DFT results

We ran GGA-PBEsol on Mg2CdZn2Te5 (I-4m2) and found that its electron effective mass is 0.11 m₀.